Simulation summary

We ran DFT (PBEsol) on ordered ZnS0.5Se0.5 (P-4m2) (remark: without LO-TO splitting) and found that its maximum zone-center phonon frequency (no LO-TO splitting) is 315 cm^-1.